Calculated properties

PBEsol run on Ti3NiGe2Si2 (Pm), substitutional vanadium on the Ti site (6-fold site), 1 out of 12 finished: substitution energy = 0.5 eV